VRh<sub>4</sub>Cd<sub>4</sub>Zn intermetallic (Cmmm), (010) surface, sites: 1 by the study of adsorption in the RPA (on RPBE's orbitals and r2SCAN's structures) -> ΔE<sub>ads</sub> of CO at the RPA level 0.06 eV
TiPt<sub>6</sub>Sn intermetallic (R-3m), (0001) surface, sites: 2 by RPA, on RPBE's structures -> ΔE<sub>ads</sub> of CO at the RPA level -0.94 eV
copper titanium telluride Cu<sub>3</sub>TiTe<sub>4</sub> (P-43m), (100) surface, sites: 2 by the study of adsorption in the RPA (on RPBE's orbitals and r2SCAN+rVV10's structures) -> ΔE<sub>ads</sub> of CO at the RPA level -0.94 eV
ZrIr<sub>2</sub>Zn intermetallic (Cmcm), (001) surface by RPA, on RPBE's structures -> ΔE<sub>ads</sub> of CO at the RPA level -1.79 eV
sodium copper selenide NaCuSe (P6<sub>3</sub>/mmc), (11-20) surface, sites: 1 by the study of adsorption in the RPA (on RPBE's orbitals and r2SCAN's structures) -> ΔE<sub>ads</sub> of CO at the RPA level -0.60 eV
Ba2PdSi (R3m), (0001) surface by RPA, on RPBE's structures -> ΔE<sub>ads</sub> of CO at the RPA level -0.33 eV
hafnium titanium nitride HfTi<sub>5</sub>N<sub>6</sub> (C2/m), (021) surface by RPA, on RPBE's structures -> ΔE<sub>ads</sub> of CO at the RPA level -1.97 eV
Li2PdAl (F-43m), (111) surface, sites: 2 by RPA, on RPBE's structures -> ΔE<sub>ads</sub> of CO at the RPA level -0.42 eV
nickel aluminum silicide Ni<sub>3</sub>Al<sub>2</sub>Si<sub>3</sub> (Pmmn), (001) surface by RPA, on RPBE's structures -> ΔE<sub>ads</sub> of CO at the RPA level -1.25 eV
MgIr2Sn2 (P-3m1), (11-20) surface, sites: 2 by RPA, on RPBE's structures -> ΔE<sub>ads</sub> of CO at the RPA level -1.56 eV
dinickel boride (Ni<sub>2</sub>B) (I4/mcm), (101) surface by RPA, on RPBE's structures -> ΔE<sub>ads</sub> of CO at the RPA level -1.31 eV
ZrNbGa<sub>4</sub> intermetallic (C2/m), (001) surface, sites: 2 by RPA, on RPBE's structures -> ΔE<sub>ads</sub> of CO at the RPA level -1.22 eV